PBE predicts that the (110) surface of CuTe in Fm-3m (5.7 Å film) (remark: doubtful: it includes the strain energy of another functional's geometry) has a surface energy of 0.50 J/m2.
optB88-vdW gives Ta2O5 (110) in Cmmm (14.9 Å thin film) a surface energy of 0.88 J/m2.
r²SCAN gives BaSn5 (11-20) in P6/mmm (10.7 Å thin film) a surface energy of 0.37 J/m2.
PBE+D3 gives tetragonal SiS2 (110) in I-42d (12.0 Å thin film) (remark: doubtful: it includes the strain energy of another functional's geometry) a surface energy of 0.73 J/m2.
PBE gives MoRu (11-20) in P-6m2 (8.3 Å thin film) a surface energy of 2.59 J/m2.
PET-OMAD-S (machine-learned potential) predicts that the (11-20) surface of GaAlO3 in R3c (4.9 Å film) has a surface energy of 1.68 J/m2.
PBEsol predicts that PtPd5Si3 (010) in Amm2 (22.2 Å thin film) has a surface energy of 1.73 J/m2.
PBE gives Ta2V (110) in I4/mmm (4.5 Å thin film) (remark: doubtful: it includes the strain energy of another functional's geometry) a surface energy of 2.39 J/m2.
PBEsol predicts that HfTiN (100) in Cmmm (10.4 Å thin film) has a surface energy of 2.30 J/m2.
SCAN gives CaCd2C3N6 (010) in C2/m (10.7 Å thin film) (remark: doubtful: it includes the strain energy of another functional's geometry) a surface energy of 0.55 J/m2.
PBE gives LaRhGe3 (100) in I4mm (4.5 Å thin film) a surface energy of 0.96 J/m2.
PET-OMAD-S (machine-learned potential) predicts that HgP4 (010) in P2_1/c (7.8 Å thin film) has a surface energy of 0.66 J/m2.
PBE gives quartz-type GeO2 (0001) (9.5 Å thin film) (remark: doubtful: it includes the strain energy of another functional's geometry) a surface energy of 0.69 J/m2.
SevenNet-l3i5+D3(BJ) (machine-learned potential) predicts that the (110) surface of ZrPtSn in F-43m (6.8 Å film) has a surface energy of 1.66 J/m2.
AM05 gives orthorhombic PtSi (010) (3.6 Å thin film) (remark: doubtful: it includes the strain energy of another functional's geometry) a surface energy of 1.32 J/m2.
PBEsol gives Cs2Rb (010) in Fmmm (7.5 Å thin film) a surface energy of 0.08 J/m2.
SevenNet-0 (machine-learned potential) gives ordered CuIn0.5Ga0.5O2 (11-20) in P-3m1 (6.4 Å thin film) a surface energy of 0.57 J/m2.
r²SCAN predicts that the (11-20) surface of TaMoCN in P-6m2 (7.2 Å film) has a surface energy of 1.32 J/m2.
MEAM (force field) gives CoFe (010) in P2_1/m (10.0 Å thin film) a surface energy of 2.21 J/m2.
MEAM (force field) gives Fe5Co (010) in Cmmm (6.0 Å thin film) a surface energy of 2.37 J/m2.
r2SCAN+D3(BJ) predicts that GaSb (110) (8.8 Å thin film) (remark: doubtful: it includes the strain energy of another functional's geometry) has a surface energy of 0.67 J/m2.
spline MEAM (force field) predicts that the (001) surface of Mo in Im-3m (15.8 Å film) has a surface energy of 2.88 J/m2. Experimentally, Mo (Im-3m) has a mean surface energy of 1.96 J/m² (solid-vapor, at the melting point).
r²SCAN gives Ta2TiC3 (001) in Immm (4.7 Å thin film) (remark: doubtful: it includes the strain energy of another functional's geometry) a surface energy of 4.07 J/m2.
PBE gives ordered Cd0.5Zn0.5Te (11-20) in R3m (6.6 Å thin film) (remark: doubtful: it includes the strain energy of another functional's geometry) a surface energy of 0.27 J/m2.